Calculations on Sc5SbTe4 in R-3m, no. 166 (spin-orbit: if heavy) with Eliashberg theory (on r2SCAN's linear response, with PBEsol's spin-orbit correction) yield a superconducting temperature by isotropic Eliashberg theory of 0.0 K, a superconducting temperature by anisotropic Eliashberg theory in r2SCAN, with any correction for spin-orbit coupling of 0.0 K, an electron-phonon coupling λ of 0.29, a logarithmic mean energy of the phonons that couple in r2SCAN, with any correction for spin-orbit coupling of 15.6 meV, a Sommerfeld coefficient γ in r2SCAN, with any correction for spin-orbit coupling of 18.15 mJ/(mol K²) and a product of λ and the phonons' mean square energy in r2SCAN, with any correction for spin-orbit coupling of 100 meV². With isotropic Eliashberg theory in r2SCAN, we obtain for the molybdenum aluminum silicide Mo3Al2Si4 in C222, no. 21 (spin-orbit: if heavy) a superconducting temperature by isotropic Eliashberg theory of 0.4 K. With isotropic Eliashberg theory in r2SCAN, we obtain for Sc4AsS3 in R-3m, no. 166 (spin-orbit: if heavy) a superconducting temperature by isotropic Eliashberg theory of 2.4 K. With isotropic Eliashberg theory in r2SCAN, we obtain for strontium subnitride in R-3m, no. 166 a superconducting temperature by isotropic Eliashberg theory of 0.0 K.